Task: estimate the r2SCAN+rVV10//rev-vdW-DF2 result for SiF2 adsorbed on Si-terminated MnP-type RhSi(011) (axes b < a < c) (remark: the same calculation in rev-vdW-DF2 missed its lab check).
Answer: adsorption energy (negative if bound) -2.94 eV and formation energy (against HF(g), SiH4(g) and H2(g)) -3.79 eV

Task: estimate the r2SCAN+rVV10//rev-vdW-DF2 result for Al(CH3)3 adsorbed on Al-terminated θ-CuAl2(001) precovered with 1.6 hfac per nm² (1.83 nm² cell, hfac: hexafluoroacetylacetonate) (remark: the same calculation in rev-vdW-DF2 missed its lab check on clean surfaces; the surface itself rearranges).
Answer: adsorption energy (negative if bound) -1.14 eV

Task: estimate the RPBE-D3//r2SCAN+rVV10 result for MeOH adsorbed on bare α-MoO3(010) (molecular adsorption, coverage 0.77 nm⁻²).
Answer: adsorption energy (negative if bound) -0.27 eV

Task: estimate the HSE06-D3//r2SCAN+rVV10 result for bare m-HfO2(-111) with adsorbed CO (molecular adsorption, coverage 0.76 nm⁻²).
Answer: adsorption energy (negative if bound) -0.58 eV